DFT results

Within LDA, BeZnHg3Te5 in P1, no. 1 (remark: doubtful: it includes the strain energy of another functional's geometry) is found to have an energy of mixing from BeZn4Te5 and BeHg4Te5 in the I-4 structure of 3.090 meV/atom.